First-principles data

With r²SCAN+SOC, we obtain for SnCuS₂ (Pmna) a formation enthalpy of -0.12 eV per atom.
With DFT (r2SCAN), we obtain for SbNO (Cc) (+1% biaxial strain in the (001) plane, other dimensions held) a lowest zone-centre optic mode frequency (negative when imaginary) of 130.4 cm-1, an average high-frequency dielectric constant of 3.877 and a direction-averaged n(0) of 1.969.
With r²SCAN-L, we obtain for CaRuRhP₂ (I4̄m2) (in the SrRuRhP₂ lattice) a density of states within about 0.2 eV of the Fermi energy of 0.333 states/eV per atom.
With PET-MAD-S 1.6 (machine-learned potential), we obtain for CdHg₅S₂Se₄ (P1) (under biaxial strain of +1% in the (001) plane) a lowest zone-centre optic mode frequency (negative when imaginary) of 19.68 cm-1.
With GW (G₀W₀@r²SCAN), we obtain for SrGeSO₆ (P312) a computed E_gap of 6.50 eV.
With HISS, we obtain for HfSTe (R3̄m) a computed E_gap of 0.53 eV.
With DFT (r2SCAN), we obtain for BSi2As (I-42d) (at 1.5 GPa) a computed E_gap of 0.24 eV.
Calculations on GaAl₄N₅ (Immm) (uniaxial strain ∥ [010]: +1.5%) with DFT-PBEsol yield a strain energy per atom of 1.808 meV per atom and a tension-positive uniaxial stress of 4.544 GPa.
Calculations on AuMg₅ (P6̄2m) with HISS+SOC yield a computed E_gap of 0.00 eV.
Calculations on VWSe₃Te (P3m1) with PBEsol+DMFT yield a largest lasting magnetic moment of any d shell in the paramagnetic regime of 0.678 Bohr magnetons, a largest instantaneous d-shell magnetic moment of 1.946 Bohr magnetons and a quasiparticle mass renormalization of 1.646.
Calculations on NbAu₅ (Cmmm) (uniaxial strain ∥ [001]: -2.4%, transverse dimensions constant) with MACE-MPA-0 (machine-learned potential) (remark: doubtful: it relaxed to a cell whose proportions differ from the given one's by over 8%) yield a lowest zone-centre optic mode frequency (negative when imaginary) of 61.65 cm-1.
With DFT-PBEsol, we obtain for LaScSe2 (P4/mmm) a density of states within about 0.2 eV of the Fermi energy of 0.707 states/eV per atom, a mean Fermi velocity ⟨vF⟩ of 5.343 10⁵ m/s, a G_VRH of 30.47 GPa, a Young's modulus E in the Hill approximation of 81.04 GPa, an elastic stiffness coefficient c11 of 121.1 GPa and an elastic stiffness coefficient c12 of 96.71 GPa.
With DFT (r2SCAN), we obtain for Zr2CoSi2 (Immm) a D_calc of 6.253 g cm⁻³, an average nearest-neighbour interatomic distance of 2.479 Å, an a of 3.672 Å, a b of 5.187 Å, a c of 8.297 Å and a ⟨dNN⟩ (Co site, 4-fold coordination) of 2.275 Å.
Calculations on ZrZnIn2 (P4/mmm) (at 1.5 GPa) with hybrid DFT (HSE06) yield a density of states within about 0.2 eV of the Fermi energy of 0.210 states/eV per atom and a mean Fermi velocity ⟨vF⟩ of 10.14 10⁵ m/s.
With rSCAN, we obtain for MoPtTe₄ (P3̄m1) (remark: doubtful: it includes the strain energy of another functional's geometry) a formation enthalpy of -0.25 eV per atom.
Calculations on YIn₃ (I4/mmm) with r²SCAN+SOC yield a computed E_gap of 0.00 eV. In the lab, YIn3 (L1_2, Pm-3m) shows a band gap of 0 eV (a metal, no gap).
Calculations on 3R β-CuCNS (R3m) (uniaxial strain ∥ [112̄0]: +1%) with optPBE-vdW yield a strain energy per atom of 0.141 meV per atom and a tension-positive uniaxial stress of 0.318 GPa.
Calculations on Mg₂Sc₆O (Fm3̄m) with MACE-MPA-0 (machine-learned potential) yield a volume of 21.1 Å³/atom.
Calculations on Sn6S5Se (P-3m1) with DFT-PBEsol (remark: without LO-TO splitting) yield a highest-frequency Γ mode without LO–TO splitting of 226 cm-1.
Calculations on ZrAgCu₄ (F4̄3m) with vdW-DF3-opt2 yield a density of states within about 0.2 eV of the Fermi energy of 0.554 states/eV per atom.
With DFT-PBEsol, we obtain for Ta₃WN₄ (P6̄m2) a lowest zone-centre optic mode frequency (negative when imaginary) of 99.15 cm-1.
Calculations on Cs₂Mg₂Si₂O₇ (P3̄1m) with hybrid DFT (HSE06) yield a lowest zone-centre optic mode frequency (negative when imaginary) of 36.63 cm-1.
Calculations on NiPd4Al5 (P4/mmm) (on the lattice of NiCu4Al5) with hybrid DFT (HSE06) yield a density of states within about 0.2 eV of the Fermi energy of 0.241 states/eV per atom.
With PET-OMat-S (machine-learned potential), we obtain for Hg₅S₃Te₂ (Imm2) a formation enthalpy of -0.12 eV per atom.
Calculations on SnWMoS₆ (Cm) (uniaxial strain ∥ [010]: +1%) with SCAN+rVV10 yield a computed E_gap of 0.55 eV.
With SevenNet-l3i5 (machine-learned potential), we obtain for Cd₄Zn₂Se₃STe₂ (C2) (remark: without LO-TO splitting) a highest-frequency Γ mode without LO–TO splitting of 247 cm-1.
With HSE06+D3(BJ), we obtain for SnVS4 (R3m) a volume of 18.8 Å³/atom.
Calculations on PbTe (P6₃/mmc) (uniaxial strain ∥ [112̄0]: +0.8%) with GFN1-xTB (tight binding) yield a strain energy per atom of 0.221 meV per atom and a tension-positive uniaxial stress of 0.350 GPa.
With DFT (r2SCAN), we obtain for CaMg3H4As4 (P2) (remark: doubtful: it relaxed to a cell whose proportions differ from the given one's by over 8%) a hole effective mass (harmonic mean over directions) of 0.390 m₀, a G_VRH of 13.35 GPa, a Young's modulus E in the Hill approximation of 34.53 GPa, a Poisson's ratio (Voigt–Reuss–Hill average) of 0.293 and a vL (polycrystal) of 3.927 km s⁻¹.
Calculations on BaSrBiI (R3m) with hybrid DFT (HSE06) yield a formation enthalpy of -1.49 eV per atom.
With hybrid DFT (HSE06), we obtain for AlSc₂Hf (P4/mmm) (remark: without LO-TO splitting) a highest-frequency Γ mode without LO–TO splitting of 268 cm-1.
Calculations on Sr₇CaAs₄ (R3m) (in the Sr₇CaP₄ lattice) with hybrid DFT (HSE06) yield a density of states within about 0.4 eV of the Fermi energy of 0.412 states/eV per atom.